Relaxed structures from a DFT study of HCO adsorbed on Mo(321) precovered with 1.2 PhEt per nm²

They can include metastable forms and reference structures, such as a clean host or a free molecule. Learned potentials proposed many of the starting structures, and made any amorphous part.

A slab (C17H21Mo99O), relaxed in rev-vdW-DF2 with the first 45 atoms held:
138
Lattice="13.6343 0 0 -5.9991 12.2436 0 0 0 27.5" pbc="T T F"
Mo 0 0 6
Mo 2.363 1.36 6
Mo 4.727 2.721 6
Mo 7.09 4.081 6
Mo 9.453 5.442 6
Mo -1.818 6.802 6
Mo 0.545 8.162 6
Mo 2.909 9.523 6
Mo 5.272 10.883 6
Mo 9.271 0.291 6.841
Mo 11.635 1.652 6.841
Mo 0.364 3.012 6.841
Mo 2.727 4.373 6.841
Mo 5.09 5.733 6.841
Mo 7.453 7.093 6.841
Mo -3.818 8.454 6.841
Mo -1.454 9.814 6.841
Mo 0.909 11.175 6.841
Mo 4.908 0.583 7.683
Mo 7.272 1.943 7.683
Mo 9.635 3.304 7.683
Mo -1.636 4.664 7.683
Mo 0.727 6.025 7.683
Mo 3.09 7.385 7.683
Mo 5.454 8.745 7.683
Mo 7.817 10.106 7.683
Mo -3.454 11.466 7.683
Mo 0.545 0.875 8.525
Mo 2.909 2.235 8.525
Mo 5.272 3.595 8.525
Mo 7.635 4.956 8.525
Mo 9.998 6.316 8.525
Mo -1.272 7.677 8.525
Mo 1.091 9.037 8.525
Mo 3.454 10.397 8.525
Mo 5.817 11.758 8.525
Mo 9.817 1.166 9.366
Mo 12.18 2.526 9.366
Mo 0.909 3.887 9.366
Mo 3.272 5.247 9.366
Mo 5.636 6.608 9.366
Mo 7.999 7.968 9.366
Mo -3.272 9.328 9.366
Mo -0.909 10.689 9.366
Mo 1.454 12.049 9.366
Mo 3.092 0.115 10.221
Mo 5.451 1.48 10.213
Mo 7.821 2.831 10.23
Mo 10.183 4.191 10.224
Mo -1.087 5.556 10.206
Mo 1.27 6.92 10.207
Mo 3.637 8.274 10.216
Mo 6.005 9.63 10.211
Mo -5.268 10.997 10.208
Mo 1.115 1.773 11.044
Mo 3.471 3.137 11.042
Mo 8.196 5.848 11.04
Mo -3.077 7.207 11.04
Mo 4.025 11.288 11.035
Mo 12.393 0.413 11.073
Mo 5.828 4.494 11.093
Mo -0.716 8.575 11.088
Mo 1.662 9.94 11.065
Mo 8.008 0.685 11.882
Mo 10.366 2.058 11.92
Mo -0.894 3.415 11.868
Mo 1.471 4.77 11.868
Mo 3.824 6.156 11.924
Mo 6.188 7.497 11.882
Mo 8.569 8.846 11.873
Mo -2.719 10.229 11.926
Mo -0.345 11.6 11.896
Mo 10.769 5.064 12.738
Mo 3.671 0.978 12.758
Mo 6.018 2.352 12.781
Mo 8.378 3.713 12.775
Mo -0.562 6.422 12.769
Mo 1.83 7.809 12.774
Mo 4.23 9.153 12.777
Mo 6.56 10.5 12.754
Mo -4.706 11.915 12.764
Mo 12.889 1.28 13.487
Mo 1.634 2.701 13.53
Mo 6.353 5.363 13.459
Mo 8.724 6.779 13.543
Mo -0.192 9.428 13.485
Mo 2.148 10.786 13.462
Mo 4.52 12.117 13.526
Mo 3.977 3.94 13.637
Mo -2.565 8.005 13.647
Mo 1.923 5.764 14.241
Mo -4.601 9.863 14.238
Mo -2.127 11.041 14.239
Mo 6.22 0.201 14.258
Mo 8.439 1.478 14.329
Mo 11.015 2.892 14.269
Mo -0.353 4.184 14.321
Mo 4.426 6.966 14.255
Mo 6.766 8.292 14.324
C 10.503 0.928 15.376
C 2.849 2.941 15.61
C 9.927 7.037 15.625
H 3.128 1.905 15.83
O 9.816 2.069 15.823
C 1.407 3.257 15.84
C 3.909 3.918 15.858
H 10.202 6.002 15.852
C 8.485 7.356 15.851
C -2.648 8.015 15.872
C 3.461 5.315 16.034
C -3.087 9.408 16.066
H 10.945 0.363 16.218
H 5.503 2.517 16.216
C 1.072 4.639 16.242
H -1.033 6.635 16.16
C 8.151 8.75 16.221
H 0.856 2.457 16.348
C 2.114 5.609 16.445
H 4.245 6.017 16.403
H 7.939 6.564 16.376
C -4.436 9.712 16.447
H -2.302 10.106 16.433
H 5.955 4.197 16.469
H -0.603 8.312 16.472
C 5.137 3.472 16.633
C -1.405 7.565 16.619
H 0.142 4.797 16.808
H 7.209 8.929 16.766
H 1.885 6.566 16.922
H -4.668 10.672 16.914
C 4.849 3.324 18.133
C -1.672 7.357 18.116
H 4.061 2.575 18.308
H -2.437 6.581 18.275
H 4.51 4.275 18.57
H -0.755 7.045 18.64
H -2.032 8.284 18.59
H 5.752 3.003 18.674

A slab (C17H21Mo99O), relaxed in rev-vdW-DF2 with the first 45 atoms held:
138
Lattice="13.6343 0 0 -5.9991 12.2436 0 0 0 27.5" pbc="T T F"
Mo 0 0 6
Mo 2.363 1.36 6
Mo 4.727 2.721 6
Mo 7.09 4.081 6
Mo 9.453 5.442 6
Mo -1.818 6.802 6
Mo 0.545 8.162 6
Mo 2.909 9.523 6
Mo 5.272 10.883 6
Mo 9.271 0.291 6.841
Mo 11.635 1.652 6.841
Mo 0.364 3.012 6.841
Mo 2.727 4.373 6.841
Mo 5.09 5.733 6.841
Mo 7.453 7.093 6.841
Mo -3.818 8.454 6.841
Mo -1.454 9.814 6.841
Mo 0.909 11.175 6.841
Mo 4.908 0.583 7.683
Mo 7.272 1.943 7.683
Mo 9.635 3.304 7.683
Mo -1.636 4.664 7.683
Mo 0.727 6.025 7.683
Mo 3.09 7.385 7.683
Mo 5.454 8.745 7.683
Mo 7.817 10.106 7.683
Mo -3.454 11.466 7.683
Mo 0.545 0.875 8.525
Mo 2.909 2.235 8.525
Mo 5.272 3.595 8.525
Mo 7.635 4.956 8.525
Mo 9.998 6.316 8.525
Mo -1.272 7.677 8.525
Mo 1.091 9.037 8.525
Mo 3.454 10.397 8.525
Mo 5.817 11.758 8.525
Mo 9.817 1.166 9.366
Mo 12.18 2.526 9.366
Mo 0.909 3.887 9.366
Mo 3.272 5.247 9.366
Mo 5.636 6.608 9.366
Mo 7.999 7.968 9.366
Mo -3.272 9.328 9.366
Mo -0.909 10.689 9.366
Mo 1.454 12.049 9.366
Mo 3.092 0.11 10.224
Mo 5.457 1.474 10.205
Mo 7.814 2.838 10.205
Mo 10.183 4.193 10.218
Mo -1.084 5.549 10.21
Mo 1.277 6.916 10.208
Mo 3.638 8.277 10.221
Mo 5.996 9.643 10.214
Mo -5.267 10.994 10.229
Mo 1.108 1.767 11.039
Mo 3.468 3.126 11.039
Mo -3.06 7.206 11.037
Mo 1.662 9.936 11.046
Mo 4.016 11.299 11.041
Mo 12.373 0.415 11.092
Mo 5.83 4.494 11.084
Mo 8.207 5.859 11.063
Mo -0.694 8.576 11.075
Mo 8.013 0.688 11.869
Mo 10.363 2.071 11.921
Mo -0.9 3.417 11.88
Mo 1.478 4.763 11.876
Mo 3.83 6.147 11.927
Mo 6.199 7.519 11.893
Mo 8.555 8.847 11.879
Mo -2.723 10.219 11.92
Mo -0.349 11.577 11.869
Mo 3.678 0.978 12.736
Mo 5.979 2.341 12.77
Mo 8.371 3.729 12.77
Mo 10.774 5.069 12.771
Mo -0.521 6.412 12.764
Mo 1.844 7.835 12.769
Mo 4.22 9.139 12.76
Mo 6.565 10.517 12.781
Mo -4.714 11.876 12.774
Mo 12.899 1.294 13.457
Mo 1.633 2.702 13.543
Mo 6.356 5.348 13.482
Mo 8.695 6.704 13.459
Mo -2.57 8.032 13.528
Mo -0.202 9.444 13.489
Mo 2.179 10.866 13.535
Mo 3.988 3.915 13.634
Mo 4.522 12.1 13.635
Mo 8.459 1.691 14.244
Mo 10.949 2.868 14.237
Mo 1.975 5.799 14.241
Mo 4.425 6.961 14.246
Mo 6.187 0.109 14.323
Mo -0.309 4.248 14.346
Mo 6.771 8.366 14.257
Mo -4.649 9.635 14.328
Mo -2.073 11.054 14.27
C -2.586 9.09 15.379
C 2.829 2.959 15.647
C 3.387 11.126 15.615
H 3.666 10.092 15.845
O -3.272 10.233 15.824
C 1.942 11.441 15.841
H 3.116 1.926 15.86
C 1.389 3.273 15.857
C 3.855 3.961 15.867
C 4.444 12.107 15.859
C 9.991 1.26 16.032
C 3.434 5.342 16.108
C 7.604 0.58 16.243
H 4.83 3.636 16.244
H -1.213 4.617 16.194
C 1.027 4.667 16.233
H -2.141 8.53 16.223
H 6.035 10.706 16.239
C 8.644 1.55 16.448
H 10.775 1.964 16.401
H 0.846 2.47 16.366
H 1.393 10.64 16.351
H 12.495 0.145 16.452
C 2.076 5.633 16.462
H 4.211 6.039 16.485
C 5.674 11.671 16.637
H 6.666 0.744 16.798
H 8.413 2.51 16.918
C -0.327 4.911 16.868
H 1.829 6.587 16.936
H -0.463 5.994 17.017
H -0.523 3.053 18.011
C 5.395 11.56 18.141
C -0.569 4.14 18.171
H 4.599 10.825 18.338
H 11.067 0.281 18.559
H -1.56 4.38 18.583
H 6.297 11.24 18.684
H 0.194 4.407 18.916

A slab (C17H21Mo99O), relaxed in rev-vdW-DF2 with the first 45 atoms held:
138
Lattice="13.6343 0 0 -5.9991 12.2436 0 0 0 27.5" pbc="T T F"
Mo 0 0 6
Mo 2.363 1.36 6
Mo 4.727 2.721 6
Mo 7.09 4.081 6
Mo 9.453 5.442 6
Mo -1.818 6.802 6
Mo 0.545 8.162 6
Mo 2.909 9.523 6
Mo 5.272 10.883 6
Mo 9.271 0.291 6.841
Mo 11.635 1.652 6.841
Mo 0.364 3.012 6.841
Mo 2.727 4.373 6.841
Mo 5.09 5.733 6.841
Mo 7.453 7.093 6.841
Mo -3.818 8.454 6.841
Mo -1.454 9.814 6.841
Mo 0.909 11.175 6.841
Mo 4.908 0.583 7.683
Mo 7.272 1.943 7.683
Mo 9.635 3.304 7.683
Mo -1.636 4.664 7.683
Mo 0.727 6.025 7.683
Mo 3.09 7.385 7.683
Mo 5.454 8.745 7.683
Mo 7.817 10.106 7.683
Mo -3.454 11.466 7.683
Mo 0.545 0.875 8.525
Mo 2.909 2.235 8.525
Mo 5.272 3.595 8.525
Mo 7.635 4.956 8.525
Mo 9.998 6.316 8.525
Mo -1.272 7.677 8.525
Mo 1.091 9.037 8.525
Mo 3.454 10.397 8.525
Mo 5.817 11.758 8.525
Mo 9.817 1.166 9.366
Mo 12.18 2.526 9.366
Mo 0.909 3.887 9.366
Mo 3.272 5.247 9.366
Mo 5.636 6.608 9.366
Mo 7.999 7.968 9.366
Mo -3.272 9.328 9.366
Mo -0.909 10.689 9.366
Mo 1.454 12.049 9.366
Mo 3.095 0.117 10.21
Mo 5.462 1.469 10.228
Mo 7.823 2.837 10.229
Mo 10.181 4.19 10.22
Mo -1.088 5.56 10.212
Mo 1.271 6.917 10.211
Mo 3.636 8.265 10.205
Mo 6 9.635 10.212
Mo -5.27 10.996 10.216
Mo 3.481 3.132 11.036
Mo 5.84 4.491 11.045
Mo -3.072 7.21 11.04
Mo -0.712 8.576 11.038
Mo 4.011 11.277 11.008
Mo 12.368 0.415 11.084
Mo 1.117 1.775 11.077
Mo 8.186 5.856 11.094
Mo 1.649 9.932 11.084
Mo 8.036 0.692 11.893
Mo 10.382 2.08 11.924
Mo -0.888 3.436 11.889
Mo 1.465 4.774 11.88
Mo 3.835 6.126 11.863
Mo 6.188 7.513 11.921
Mo 8.553 8.859 11.883
Mo -2.713 10.215 11.868
Mo -0.35 11.587 11.927
Mo -0.508 6.418 12.745
Mo 3.652 1.026 12.768
Mo 6.056 2.321 12.769
Mo 8.371 3.69 12.803
Mo 10.756 5.135 12.752
Mo 1.809 7.785 12.764
Mo 4.194 9.168 12.757
Mo 6.585 10.498 12.781
Mo -4.724 11.863 12.768
Mo 12.837 1.28 13.541
Mo 1.587 2.626 13.461
Mo 3.997 4.047 13.518
Mo 8.715 6.73 13.462
Mo -2.54 8.15 13.547
Mo 2.188 10.797 13.475
Mo 4.538 12.057 13.518
Mo -0.207 9.366 13.618
Mo 6.329 5.286 13.654
Mo -0.351 4.262 14.241
Mo 4.293 7.087 14.236
Mo -2.261 11.23 14.242
Mo 6.248 0.162 14.251
Mo 8.552 1.52 14.313
Mo 11.004 2.971 14.276
Mo 2.014 5.561 14.304
Mo 6.785 8.318 14.256
Mo -4.519 9.66 14.319
C 11.091 0.879 15.277
C 5.185 4.222 15.609
O 10.095 1.811 15.746
C -1.341 8.468 15.652
H 5.448 3.178 15.814
C 3.751 4.555 15.835
C 6.266 5.176 15.861
H -1.031 7.446 15.886
C -2.788 8.757 15.851
C -0.344 9.5 15.857
C 5.842 6.577 16.037
H 11.717 0.551 16.124
C -0.793 10.878 16.098
H 7.834 3.741 16.18
C 3.433 5.95 16.211
H 0.637 9.201 16.243
C -3.152 10.149 16.219
H 3.186 3.766 16.343
C 4.496 6.899 16.429
H 6.636 7.267 16.404
H -3.327 7.959 16.375
H 8.324 5.409 16.451
C -2.152 11.159 16.472
H -0.021 11.583 16.482
C 7.493 4.698 16.615
H -4.116 10.305 16.736
H 2.5 6.136 16.767
H 2.469 0.496 16.934
H 4.163 0.992 16.91
H 4.287 7.856 16.914
C 3.486 0.177 17.221
C 7.224 4.529 18.116
H 6.42 3.797 18.289
H 8.126 4.175 18.636
H 6.914 5.481 18.574
C -2.428 12.22 18.741
H -1.41 11.933 19.044
H -3.114 11.428 19.074
H 3.305 0.903 19.271

A slab (C17H21Mo99O), relaxed in rev-vdW-DF2 with the first 45 atoms held:
138
Lattice="13.6343 0 0 -5.9991 12.2436 0 0 0 27.5" pbc="T T F"
Mo 0 0 6
Mo 2.363 1.36 6
Mo 4.727 2.721 6
Mo 7.09 4.081 6
Mo 9.453 5.442 6
Mo -1.818 6.802 6
Mo 0.545 8.162 6
Mo 2.909 9.523 6
Mo 5.272 10.883 6
Mo 9.271 0.291 6.841
Mo 11.635 1.652 6.841
Mo 0.364 3.012 6.841
Mo 2.727 4.373 6.841
Mo 5.09 5.733 6.841
Mo 7.453 7.093 6.841
Mo -3.818 8.454 6.841
Mo -1.454 9.814 6.841
Mo 0.909 11.175 6.841
Mo 4.908 0.583 7.683
Mo 7.272 1.943 7.683
Mo 9.635 3.304 7.683
Mo -1.636 4.664 7.683
Mo 0.727 6.025 7.683
Mo 3.09 7.385 7.683
Mo 5.454 8.745 7.683
Mo 7.817 10.106 7.683
Mo -3.454 11.466 7.683
Mo 0.545 0.875 8.525
Mo 2.909 2.235 8.525
Mo 5.272 3.595 8.525
Mo 7.635 4.956 8.525
Mo 9.998 6.316 8.525
Mo -1.272 7.677 8.525
Mo 1.091 9.037 8.525
Mo 3.454 10.397 8.525
Mo 5.817 11.758 8.525
Mo 9.817 1.166 9.366
Mo 12.18 2.526 9.366
Mo 0.909 3.887 9.366
Mo 3.272 5.247 9.366
Mo 5.636 6.608 9.366
Mo 7.999 7.968 9.366
Mo -3.272 9.328 9.366
Mo -0.909 10.689 9.366
Mo 1.454 12.049 9.366
Mo 3.093 0.111 10.223
Mo 5.458 1.474 10.205
Mo 7.815 2.838 10.207
Mo 10.182 4.192 10.216
Mo -1.085 5.549 10.211
Mo 1.277 6.916 10.207
Mo 3.638 8.277 10.223
Mo 5.995 9.643 10.213
Mo -5.268 10.993 10.23
Mo 1.107 1.766 11.039
Mo 3.469 3.125 11.04
Mo -3.065 7.207 11.035
Mo 1.661 9.935 11.044
Mo 4.015 11.3 11.044
Mo 12.372 0.412 11.093
Mo 5.831 4.495 11.084
Mo 8.207 5.859 11.064
Mo -0.696 8.576 11.073
Mo 8.015 0.69 11.87
Mo 10.368 2.075 11.925
Mo -0.901 3.416 11.881
Mo 1.479 4.764 11.871
Mo 3.826 6.144 11.927
Mo 6.2 7.52 11.894
Mo 8.553 8.848 11.881
Mo -2.724 10.221 11.919
Mo -0.349 11.578 11.869
Mo 3.677 0.981 12.738
Mo 5.983 2.34 12.772
Mo 8.375 3.73 12.773
Mo 10.774 5.073 12.777
Mo -0.527 6.42 12.752
Mo 1.836 7.83 12.769
Mo 4.215 9.134 12.759
Mo 6.562 10.515 12.783
Mo -4.712 11.877 12.776
Mo 12.896 1.283 13.459
Mo 1.638 2.7 13.548
Mo 6.353 5.349 13.483
Mo 8.693 6.707 13.462
Mo -2.569 8.037 13.526
Mo -0.2 9.448 13.486
Mo 2.175 10.862 13.533
Mo 3.988 3.917 13.626
Mo 4.519 12.1 13.641
Mo 8.467 1.688 14.242
Mo 1.947 5.785 14.241
Mo 4.417 6.956 14.239
Mo 6.187 0.11 14.324
Mo 10.97 2.886 14.255
Mo -0.327 4.211 14.319
Mo 6.769 8.366 14.259
Mo -4.649 9.64 14.329
Mo -2.077 11.057 14.27
C -2.581 9.091 15.376
C 3.378 11.108 15.614
C 2.829 3.004 15.656
H 3.65 10.071 15.839
O -3.272 10.23 15.824
C 1.937 11.433 15.841
H 3.131 1.979 15.886
C 1.385 3.305 15.855
C 3.835 4.028 15.866
C 4.445 12.078 15.863
C 10.004 1.233 16.039
C 3.397 5.406 16.115
C 7.608 0.577 16.237
H 4.815 3.721 16.246
C 1.03 4.703 16.213
H -2.137 8.528 16.219
H 6.03 10.666 16.222
C 8.658 1.538 16.444
H 10.792 1.931 16.407
H 0.842 2.514 16.383
H 1.383 10.638 16.354
H 12.491 0.1 16.478
C 2.041 5.702 16.475
H 4.174 6.108 16.49
C 5.668 11.623 16.64
H 0.067 4.868 16.729
H 6.673 0.75 16.791
H 8.436 2.497 16.917
H 0.678 7.303 16.911
H 2.378 7.774 16.921
C 1.684 6.969 17.218
C 5.376 11.474 18.139
H 4.582 10.731 18.311
H 11.042 0.184 18.577
C 1.734 6.767 18.74
H 6.275 11.145 18.681
H 1.028 5.985 19.058
H 2.74 6.464 19.063
H 1.471 7.697 19.264

A slab (C16H20Mo99), relaxed in rev-vdW-DF2 with the first 45 atoms held:
135
Lattice="13.6343 0 0 -5.9991 12.2436 0 0 0 27.5" pbc="T T F"
Mo 0 0 6
Mo 2.363 1.36 6
Mo 4.727 2.721 6
Mo 7.09 4.081 6
Mo 9.453 5.442 6
Mo -1.818 6.802 6
Mo 0.545 8.162 6
Mo 2.909 9.523 6
Mo 5.272 10.883 6
Mo 9.271 0.291 6.841
Mo 11.635 1.652 6.841
Mo 0.364 3.012 6.841
Mo 2.727 4.373 6.841
Mo 5.09 5.733 6.841
Mo 7.453 7.093 6.841
Mo -3.818 8.454 6.841
Mo -1.454 9.814 6.841
Mo 0.909 11.175 6.841
Mo 4.908 0.583 7.683
Mo 7.272 1.943 7.683
Mo 9.635 3.304 7.683
Mo -1.636 4.664 7.683
Mo 0.727 6.025 7.683
Mo 3.09 7.385 7.683
Mo 5.454 8.745 7.683
Mo 7.817 10.106 7.683
Mo -3.454 11.466 7.683
Mo 0.545 0.875 8.525
Mo 2.909 2.235 8.525
Mo 5.272 3.595 8.525
Mo 7.635 4.956 8.525
Mo 9.998 6.316 8.525
Mo -1.272 7.677 8.525
Mo 1.091 9.037 8.525
Mo 3.454 10.397 8.525
Mo 5.817 11.758 8.525
Mo 9.817 1.166 9.366
Mo 12.18 2.526 9.366
Mo 0.909 3.887 9.366
Mo 3.272 5.247 9.366
Mo 5.636 6.608 9.366
Mo 7.999 7.968 9.366
Mo -3.272 9.328 9.366
Mo -0.909 10.689 9.366
Mo 1.454 12.049 9.366
Mo 3.101 0.114 10.206
Mo 5.461 1.471 10.226
Mo 7.818 2.841 10.219
Mo 10.181 4.196 10.22
Mo -1.089 5.557 10.223
Mo 1.277 6.918 10.211
Mo 3.638 8.28 10.207
Mo 6.004 9.639 10.217
Mo -5.263 10.99 10.214
Mo 3.482 3.133 11.039
Mo 5.835 4.495 11.046
Mo -3.07 7.209 11.043
Mo -0.71 8.571 11.04
Mo 12.391 0.418 11.068
Mo 1.129 1.776 11.07
Mo 8.187 5.856 11.096
Mo 1.654 9.938 11.085
Mo 4.03 11.305 11.066
Mo 8.033 0.72 11.905
Mo 10.392 2.077 11.905
Mo -0.89 3.429 11.899
Mo 1.464 4.775 11.88
Mo 3.835 6.129 11.868
Mo 6.186 7.513 11.927
Mo 8.553 8.854 11.885
Mo -2.705 10.209 11.873
Mo -0.347 11.583 11.928
Mo -0.507 6.41 12.743
Mo 3.657 1.027 12.767
Mo 6.03 2.332 12.762
Mo 8.357 3.718 12.78
Mo 10.741 5.09 12.769
Mo 1.807 7.786 12.767
Mo 4.197 9.169 12.773
Mo 6.595 10.494 12.795
Mo -4.701 11.852 12.76
Mo 12.871 1.225 13.481
Mo 1.591 2.614 13.466
Mo 3.991 4.057 13.527
Mo 8.718 6.728 13.46
Mo -2.538 8.14 13.546
Mo 2.192 10.786 13.49
Mo 4.529 12.121 13.486
Mo -0.19 9.361 13.622
Mo 6.332 5.293 13.654
Mo 6.244 0.15 14.245
Mo 8.578 1.535 14.232
Mo 10.918 2.88 14.218
Mo -0.336 4.237 14.22
Mo 4.284 7.107 14.243
Mo -2.237 11.229 14.245
Mo 2.014 5.551 14.308
Mo 6.784 8.32 14.263
Mo -4.507 9.655 14.322
C 5.188 4.256 15.614
C -1.335 8.451 15.65
H 5.459 3.216 15.825
C 3.749 4.577 15.84
C 6.258 5.221 15.868
H -1.03 7.427 15.883
C -2.779 8.747 15.852
C -0.331 9.477 15.86
C 5.822 6.619 16.044
C -0.774 10.856 16.105
H 7.84 3.804 16.206
C 3.42 5.97 16.218
C -3.137 10.14 16.218
H 0.646 9.173 16.251
H 3.195 3.784 16.355
C 4.474 6.928 16.438
H 6.61 7.314 16.415
H -3.322 7.952 16.377
H 8.307 5.479 16.479
C -2.131 11.143 16.476
H 0.001 11.559 16.484
C 7.483 4.758 16.636
H -4.101 10.302 16.735
H 2.483 6.148 16.77
H 2.501 0.494 16.928
H 4.201 0.972 16.924
H 4.253 7.885 16.918
C 3.511 0.164 17.224
C 7.195 4.592 18.134
H 6.399 3.849 18.3
H 6.866 5.541 18.584
H 8.094 4.253 18.67
C -2.421 12.2 18.745
H -3.121 11.416 19.067
H -1.41 11.9 19.058
H 3.316 0.884 19.275
